## atomic H adsorbed on Si-terminated CoSi2(111) precovered with 2.7 Me-amd per nm², 1.49 nm² cell, Me-amd: N,N'-dimethylacetamidinate
RPBE//rev-vdW-DF2 results
remark: the same calculation in rev-vdW-DF2 missed its lab check on clean surfaces; the layer rearranges into a lower form than its reference; the clean surface's cell may differ in width
change in adsorption energy from the clean surface (positive if weaker): 0.12 eV

## Rh(C2H4)2(acac) adsorbed on Rh(111) precovered with 5.1 C2H5 per nm², 1.57 nm² cell, acac: acetylacetonate
r2SCAN+rVV10//rev-vdW-DF2 results
remark: the same calculation in rev-vdW-DF2 missed its lab check on clean surfaces; it may split as it lands; the slab's lower magnetic state isn't used; it binds differently on the clean surface
change in adsorption energy from the clean surface (positive if weaker): 2.33 eV

## CH3O adsorbate on Ru(0001) precovered with acetylacetonate (acac) at an areal density of 2.5 nm⁻², 1.59 nm² cell, acac: acetylacetonate
RPBE//rev-vdW-DF2 results
remark: the same calculation in rev-vdW-DF2 missed its lab check on clean surfaces; the clean surface's cell may differ in width
change in adsorption energy from the clean surface (positive if weaker): 0.36 eV

## HCHO adsorbed on the Mo(110) surface with 2.3 preadsorbed Cp ligands per nm², 1.75 nm² cell
r2SCAN+rVV10//rev-vdW-DF2 results
remark: the same calculation in rev-vdW-DF2 missed its lab check on clean surfaces; the clean surface's cell may differ in width
change in adsorption energy from the clean surface (positive if weaker): 0.02 eV

## Ta(CH3)3Cl2(ads) on Al3Ta(110) (Al-term., 3.6 CH3CH(CH2)CH3/nm² preadsorbed), 1.4 nm² cell
RPBE//rev-vdW-DF2 results
remark: the same calculation in rev-vdW-DF2 missed its lab check on clean surfaces; it binds differently on the clean surface
change in adsorption energy from the clean surface (positive if weaker): 0.48 eV

## BH3 adsorbed on Ir(211) precovered with 1.6 acac per nm², 1.82 nm² cell, acac: acetylacetonate
optB88-vdW//rev-vdW-DF2 results
remark: the same calculation in rev-vdW-DF2 missed its lab check on clean surfaces; a bond is so stretched that an adsorbate may be little more than its pieces; an adsorbed state may be short-lived; the layer has a lower arrangement that the search missed; the search may have missed a lower arrangement of the layer; the clean surface was searched harder than the layer; the clean surface's cell may differ in width
change in adsorption energy from the clean surface (positive if weaker): 0.31 eV

## AlCl3 on Al/Ni-terminated NiAl(110) + 1.2 iPr-dad/nm² precoverage, 1.64 nm² cell, iPr-dad: 1,4-diisopropyl-1,4-diazabutadiene
rev-vdW-DF2 results
remark: this method missed its lab check on clean surfaces; the clean surface's cell may differ in width
change in adsorption energy from the clean surface (positive if weaker): -0.39 eV

## SiH3CH3 on Si-terminated tetragonal MoSi2(112) with 19.4 preadsorbed Mo atoms per nm², 1.24 nm² cell
rev-vdW-DF2 results
remark: this method missed its lab check on clean surfaces; an adsorbed state may be short-lived; it may split as it lands; it binds differently on the clean surface
change in adsorption energy from the clean surface (positive if weaker): -1.83 eV

## SiH3SiH2 adsorbed on Si-terminated IrSi(011) (axes b < a < c) precovered with 7.6 Si per nm², 1.57 nm² cell
optB88-vdW//rev-vdW-DF2 results
remark: the same calculation in rev-vdW-DF2 missed its lab check on clean surfaces; an adsorbate has partly split
change in adsorption energy from the clean surface (positive if weaker): 0.95 eV

## CH3CHCH2 adsorbed on Al/Rh-terminated RhAl(110) precovered with 5.9 Al(CH3) per nm², 1.01 nm² cell
RPBE//rev-vdW-DF2 results
remark: the same calculation in rev-vdW-DF2 missed its lab check on clean surfaces; it binds differently on the clean surface
change in adsorption energy from the clean surface (positive if weaker): 0.30 eV

## I atom on Cp-precovered (1.9 nm⁻²) Co/Si-terminated CoSi(100), 1.56 nm² cell
rev-vdW-DF2 results
remark: this method missed its lab check on clean surfaces; the clean surface's cell may differ in width
change in adsorption energy from the clean surface (positive if weaker): -0.10 eV

## CH3 adsorbed on Al-terminated θ-CuAl2(001) precovered with 3.3 dimethylaminopropoxide groups per square nanometre, 1.83 nm² cell, dmap: 1-dimethylamino-2-propoxide
optB88-vdW//rev-vdW-DF2 results
remark: the same calculation in rev-vdW-DF2 missed its lab check on clean surfaces; the clean surface's cell may differ in width
change in adsorption energy from the clean surface (positive if weaker): -0.02 eV

## H2 adsorbed on the I-precovered (6.0 nm⁻²), Al/Sc-terminated Al3Sc(111) surface, 1.16 nm² cell
RPBE//rev-vdW-DF2 results
remark: the same calculation in rev-vdW-DF2 missed its lab check on clean surfaces; it binds differently on the clean surface
change in adsorption energy from the clean surface (positive if weaker): 0.09 eV

## Ni(CH3CH(CH3)NCHCHNC(CH3)CH3)(iPr-dad) adsorbed on Ni/Si-terminated NiSi(111) precovered with 13.0 Si per nm², 1.54 nm² cell, iPr-dad: 1,4-diisopropyl-1,4-diazabutadiene
optB88-vdW//rev-vdW-DF2 results
remark: the same calculation in rev-vdW-DF2 missed its lab check on clean surfaces; the surface itself rearranges; the search may have missed a lower arrangement of the layer; the clean surface was searched harder than the layer
change in adsorption energy from the clean surface (positive if weaker): 1.21 eV

## Ni(CH2CHCH2)2 adsorbed on Ni-terminated δ-Ni2Si(100) (axes b < a < c) precovered with 5.7 Cl per nm², 1.05 nm² cell
RPBE//rev-vdW-DF2 results
remark: the same calculation in rev-vdW-DF2 missed its lab check on clean surfaces; it binds differently on the clean surface
change in adsorption energy from the clean surface (positive if weaker): 1.95 eV

## HI on Si-terminated tetragonal WSi2(112) with 6.4 preadsorbed I atoms per nm², 1.24 nm² cell
r2SCAN+rVV10//rev-vdW-DF2 results
remark: the same calculation in rev-vdW-DF2 missed its lab check on clean surfaces; the surface itself rearranges; an adsorbed state may be short-lived
change in adsorption energy from the clean surface (positive if weaker): 0.05 eV